ordered Rb0.6Na0.4I (Immm) / LDA / atomic volume 36.4 A^3/atom
K2Li2SeTe (P4mm), +1.2% uniaxial strain along [110] / PET-OMat-S (machine-learned potential) (remark: without LO-TO splitting) / highest phonon wavenumber at q = 0 (without LO–TO splitting) 334 cm⁻¹
fluorite-type PtAl2 (Fm-3m), +1.2% uniaxial strain along [111] / rVV10+SOC / lowest ω_opt(Γ) (< 0 if imaginary) 221.0 cm⁻¹
Ga3Al2BN6 (P3m1) / PBEsol / C13 94.14 GPa / C33 479.8 GPa / C44 94.41 GPa / Poisson's ratio νH in the Hill approximation 0.348 / HV (empirical estimate) 10.54 GPa / polycrystalline longitudinal sound velocity 7.852 km/s
AgHg2GaSe2S2 (Cm) / r2SCAN+SOC / enthalpy of formation -0.37 eV/atom
Ta4CN (P-3m1) / r2SCAN+SOC / enthalpy of formation -0.84 eV/atom
Hf2TiRu3Fe3Si3 (Imm2) / PBEsol / lowest ω_opt(Γ) (< 0 if imaginary) 118.7 cm⁻¹
In5NP2As2 (R3m), at 3 GPa / r2SCAN / lowest ω_opt(Γ) (< 0 if imaginary) 30.53 cm⁻¹
In2GaTe2Se (P-3m1), +3% biaxial strain in the (11-20) plane / r2SCAN / strain perpendicular to the (11-20) plane -2.434 %
CoRh3O8 (R-3m) / rVV10 (remark: doubtful) / enthalpy of formation -0.83 eV/atom
Cs2NaScH6 (Fm-3m) / r2SCAN+D3(BJ) / atomic volume 17.8 A^3/atom
YCu2Al3 (P6/mmm) / AM05 / average DOS within approximately ±0.2 eV of the Fermi level 0.257 states/eV per atom